First-principles data

crystal, symmetry, functional, result
La2MnAgN, P4/mmm, DFT-r2SCAN, "electrons per atom (filled shells, La 5d) 2.1; band centre from the Fermi level (filled shells, La 5d) -2.01 eV; electrons per atom (filled shells, La 4f) 0.2; band centre from the Fermi level (filled shells, La 4f) -2.04 eV; electrons per atom (filled shells, Mn 3d) 5.4; band centre from the Fermi level (filled shells, Mn 3d) -2.92 eV"
FrLiZnS2, I-4m2, DFT-r2SCAN, nearest neighbours (Li–S) 2.41 Å; nearest neighbours (Zn–S) 2.41 Å; nearest neighbours (Fr–S) 3.70 Å
Ta4AlC3 MAX phase, -, DFT-r2SCAN, states at the Fermi level per eV per atom of its element (Ta 5d) 0.52; states at the Fermi level per eV per atom of its element (Al 3p) 0.19; states at the Fermi level per eV per atom of its element (C 2p) 0.13
MgRhPt2B, P4/mmm, DFT-r2SCAN, states at the Fermi level 0.062 per eV per atom
NaPu2Cl6, P42/mnm, r²SCAN+rVV10, site moments (Pu) 5.11 μB
SnCO3, Pnma, r²SCAN+rVV10, electron density of states mass 2.1 m_e; effective density of conduction states at 300 K 7.7e+19 per cm³; distance to the next conduction band 0.33 eV; hole mass 1.7 m_e; hole density of states mass 4.3 m_e; effective density of valence states at 300 K 2.3e+20 per cm³
AuGaSn, P-1, DFT-r2SCAN, resistivity times mean free path along worst axis 20.6 ×10⁻¹⁶ Ω m²
Ag3Ga2Sn2, P-1, DFT-r2SCAN, permittivity at 633 nm (ε1) -24; permittivity at 633 nm (ε2) 18
SrYNiO4, I4mm, r²SCAN+U, absorption of a small sphere in water (400 to 700 nm) 7.9 μm²/μm³; absorption of a small sphere in water (700 to 1350 nm) 16 μm²/μm³
IrPdAl4, C2/m, DFT-r2SCAN, unscreened plasma energy of free electrons 4.25 eV; least unscreened plasma energy over polarisations 3.43 eV; lowest plasmon 18.24 eV; sunlight absorbed by an opaque piece 50 %; daylight through a 10 nm film 24 %; width of hyperbolic range 0.00 eV
Cu4AuGe, Imma, DFT-r2SCAN, absorption of a small sphere in water (400 to 700 nm) 20 μm²/μm³; absorption of a small sphere in water (700 to 1350 nm) 2.7 μm²/μm³
Ba2Al2Bi3, C2/m, r²SCAN+rVV10, plasma frequency 1.48 eV; rms Fermi velocity 3.61 ×10⁵ m/s; resistivity times mean free path 93.2 ×10⁻¹⁶ Ω m²; lowest plasma frequency 0.74 eV; highest plasma frequency 2.19 eV; resistivity times mean free path along best axis 49.7 ×10⁻¹⁶ Ω m²
Fe4O5F3, Pc, r²SCAN+U, formation energy -1.9 eV per atom
La5RuPb3, P63/mcm, DFT-r2SCAN, states at Fermi level with spin-orbit coupling 0.76 per eV per atom
Ba2(CN2)F2, P-3m1, DFT-r2SCAN, nearest neighbours (C–N) 1.23 Å; nearest neighbours (Ba–F) 2.65 Å
Hf6FeIn2, P-62m, DFT-r2SCAN, volume 21 Å³ per atom